Compound  Case  Functional  Remark  Energetically favored charge state with the Fermi level at the top of the valence band of amorphous InGaZn4O7 [e]  Defect charge state with the Fermi level at the conduction band edge of amorphous InGaZn4O7 [e]
Ga on Hf's site near the interface of amorphous HfO2 on amorphous InGaZn4O7  0.4 Å into the amorphous HfO2 from interface 2, at a site bonded to 7 O  HISS  one site in one model; shallow levels aren't counted  1  -1